Calculated properties

| Compound | System | Functional | Remark | Result |
|---|---|---|---|---|
| gas-phase reaction Hf(MeCp)(NEt2)3 → Hf(MeCp)(NEt2)2 + NEt2 | - | PBE0-D3(BJ) | not checked against measurements | bond-breaking enthalpy at 298 K 351.3 kJ mol⁻¹; molar reaction entropy Δ_rS_m at 298 K and 1 bar 228 J/(mol K) |
| gas-phase reaction TaCl(NMe2)4 → Ta(NMe2)4 + Cl | - | r2SCAN-D4//PBE0-D3(BJ) | - | bond-breaking enthalpy at 298 K 432.7 kJ mol⁻¹ |
| gas-phase reaction AsCl2(SMe) → AsCl2 + SMe | - | CCSD(T)//PBE0-D3(BJ) | not checked against measurements | bond-breaking enthalpy at 298 K 238.3 kJ mol⁻¹ |
| gas-phase reaction Ir(CO)4 → Ir(CO)3 + CO | - | ωB97M(2)//PBE0-D3(BJ) | not checked against measurements | bond-breaking enthalpy at 298 K 129.2 kJ mol⁻¹ |
| gas-phase reaction GeCl4(NMe3) → GeCl4 + NMe3 | - | r2SCAN-D4//PBE0-D3(BJ) | not checked against measurements | bond-breaking enthalpy at 298 K 22.5 kJ mol⁻¹ |
| the gas-phase reaction WO(OEt)4 → WO(OEt)3 + OEt | - | CCSD(T)//PBE0-D3(BJ) | not checked against measurements | bond-breaking enthalpy at 298 K 376.8 kJ mol⁻¹ |
| gas-phase reaction Ru(EtCp)Me(CO)2 → RuMe(CO)2 + EtCp | - | ωB97M-V//PBE0-D3(BJ) | not checked against measurements; unsure, as CCSD(T) disagrees | bond-breaking enthalpy at 298 K 412.6 kJ mol⁻¹; ΔGr at 298 K and 1 bar 344 kJ mol⁻¹; ΔGr at 500 K and 1 bar 297 kJ mol⁻¹; ΔGr at 700 K and 1 bar 251 kJ mol⁻¹ |
| gas-phase reaction BMe2(NH2) → BMe(NH2) + Me | - | r2SCAN-D4//PBE0-D3(BJ) | not checked against measurements | bond-breaking enthalpy at 298 K 400.4 kJ mol⁻¹ |
| gas-phase reaction IrCl2 → IrCl + Cl | - | ωB97M-V//PBE0-D3(BJ) | not checked against measurements; spin-orbit coupling is treated only roughly | bond-breaking enthalpy at 298 K 392.9 kJ mol⁻¹; ΔGr at 298 K and 1 bar 354 kJ mol⁻¹; ΔGr at 500 K and 1 bar 326 kJ mol⁻¹; ΔGr at 700 K and 1 bar 298 kJ mol⁻¹ |
| gas-phase reaction YCp3(NH2Me) → YCp3 + MeNH2 | - | ωB97M(2)//PBE0-D3(BJ) | not checked against measurements | bond-breaking enthalpy at 298 K 84.1 kJ mol⁻¹ |
| gas-phase reaction SbMe2(NEt2) → SbMe2 + NEt2 | - | r2SCAN-D4//PBE0-D3(BJ) | not checked against measurements | bond-breaking enthalpy at 298 K 189.8 kJ mol⁻¹ |
| the gas-phase reaction AlCl2(OiPr) → AlCl2 + OiPr | - | PBE0-D3(BJ) | not checked against measurements | bond-breaking enthalpy at 298 K 449.6 kJ mol⁻¹; molar reaction entropy Δ_rS_m at 298 K and 1 bar 183 J/(mol K) |
| the gas-phase reaction Zn(acac)2(py) → Zn(acac)2 + pyridine | acac: acetylacetonato, py: pyridine | PBE0-D3(BJ) | not checked against measurements | bond-breaking enthalpy at 298 K 41.5 kJ mol⁻¹; molar reaction entropy Δ_rS_m at 298 K and 1 bar 154 J/(mol K) |
| gas-phase reaction BMe3(SMe2) → BMe3 + Me2S | - | ωB97M-V//PBE0-D3(BJ) | this method missed its lab check | bond-breaking enthalpy at 298 K 30.3 kJ mol⁻¹; ΔGr at 298 K and 1 bar -24 kJ mol⁻¹; ΔGr at 500 K and 1 bar -58 kJ mol⁻¹; ΔGr at 700 K and 1 bar -91 kJ mol⁻¹ |
| gas-phase reaction Ru(CO)4(NH3) → Ru(CO)4 + NH3 | - | PBE0-D3(BJ) | this method missed its lab check | bond-breaking enthalpy at 298 K 93.0 kJ mol⁻¹; molar reaction entropy Δ_rS_m at 298 K and 1 bar 150 J/(mol K) |
| gas-phase reaction B(OtBu)3 → B(OtBu)2 + OtBu | - | ωB97M(2)//PBE0-D3(BJ) | not checked against measurements | bond-breaking enthalpy at 298 K 558.7 kJ mol⁻¹ |
| gas-phase reaction NbCl4I → NbCl4 + I | - | ωB97M-V//PBE0-D3(BJ) | not checked against measurements; unsure, as CCSD(T) disagrees | bond-breaking enthalpy at 298 K 111.6 kJ mol⁻¹; ΔGr at 298 K and 1 bar 70 kJ mol⁻¹; ΔGr at 500 K and 1 bar 43 kJ mol⁻¹; ΔGr at 700 K and 1 bar 15 kJ mol⁻¹ |
| the gas-phase reaction IrCp(C2Me2)(CO) → IrCp(C2Me2) + CO | C2Me2: 2-butyne | ωB97M-V//PBE0-D3(BJ) | not checked against measurements | bond-breaking enthalpy at 298 K 96.3 kJ mol⁻¹; ΔGr at 298 K and 1 bar 47 kJ mol⁻¹; ΔGr at 500 K and 1 bar 15 kJ mol⁻¹; ΔGr at 700 K and 1 bar -17 kJ mol⁻¹ |
| gas-phase reaction HfF3Cl → HfF3 + Cl | - | PBE0-D3(BJ) | not checked against measurements | bond-breaking enthalpy at 298 K 503.6 kJ mol⁻¹; molar reaction entropy Δ_rS_m at 298 K and 1 bar 133 J/(mol K) |
| gas-phase reaction SiF3(Me-amd) → SiF2(Me-amd) + F | Me-amd: N,N'-dimethylacetamidinato | ωB97M-V//PBE0-D3(BJ) | - | bond-breaking enthalpy at 298 K 676.0 kJ mol⁻¹; ΔGr at 298 K and 1 bar 629 kJ mol⁻¹; ΔGr at 500 K and 1 bar 597 kJ mol⁻¹; ΔGr at 700 K and 1 bar 566 kJ mol⁻¹ |
| the gas-phase reaction GaH2Br → GaH2 + Br | - | PBE0-D3(BJ) | not checked against measurements | bond-breaking enthalpy at 298 K 383.6 kJ mol⁻¹; molar reaction entropy Δ_rS_m at 298 K and 1 bar 124 J/(mol K) |
| the gas-phase reaction NbCl4(NEtMe) → NbCl4 + NEtMe | - | CCSD(T)//PBE0-D3(BJ) | not checked against measurements | bond-breaking enthalpy at 298 K 257.8 kJ mol⁻¹ |
| gas-phase reaction Ga(OMe)3 → Ga(OMe)2 + OMe | - | PBE0-D3(BJ) | not checked against measurements | bond-breaking enthalpy at 298 K 336.3 kJ mol⁻¹; molar reaction entropy Δ_rS_m at 298 K and 1 bar 170 J/(mol K) |
| gas-phase reaction SbH2(iPr) → SbH2 + iPr | - | CCSD(T)//PBE0-D3(BJ) | - | bond-breaking enthalpy at 298 K 217.5 kJ mol⁻¹ |
| gas-phase reaction Zn(OMe)2 → Zn(OMe) + OMe | - | ωB97M(2)//PBE0-D3(BJ) | not checked against measurements | bond-breaking enthalpy at 298 K 346.4 kJ mol⁻¹ |
| gas-phase reaction Y(OtBu)3 → Y(OtBu)2 + OtBu | - | r2SCAN-D4//PBE0-D3(BJ) | not checked against measurements | bond-breaking enthalpy at 298 K 439.6 kJ mol⁻¹ |
| gas-phase reaction Al(NMe2)2(OH) → Al(NMe2)(OH) + NMe2 | - | ωB97M(2)//PBE0-D3(BJ) | not checked against measurements | bond-breaking enthalpy at 298 K 380.5 kJ mol⁻¹ |
| gas-phase reaction MoOBr4 → MoBr4 + O | - | CCSD(T)//PBE0-D3(BJ) | not checked against measurements | bond-breaking enthalpy at 298 K 449.2 kJ mol⁻¹ |
| gas-phase reaction Cu(OAc)2 → Cu(OAc) + OAc | - | ωB97M(2)//PBE0-D3(BJ) | not checked against measurements | bond-breaking enthalpy at 298 K 338.3 kJ mol⁻¹ |
| gas-phase reaction AlCl2(OH) → AlCl2 + OH | - | ωB97M(2)//PBE0-D3(BJ) | not checked against measurements | bond-breaking enthalpy at 298 K 529.1 kJ mol⁻¹ |
| gas-phase reaction GeCl3(OMe) → GeCl3 + OMe | - | ωB97M(2)//PBE0-D3(BJ) | not checked against measurements | bond-breaking enthalpy at 298 K 366.2 kJ mol⁻¹ |
| gas-phase reaction SeH(OSiMe3) → SeH + OSiMe3 | - | ωB97M-V//PBE0-D3(BJ) | not checked against measurements | bond-breaking enthalpy at 298 K 258.7 kJ mol⁻¹; ΔGr at 298 K and 1 bar 215 kJ mol⁻¹; ΔGr at 500 K and 1 bar 184 kJ mol⁻¹; ΔGr at 700 K and 1 bar 154 kJ mol⁻¹ |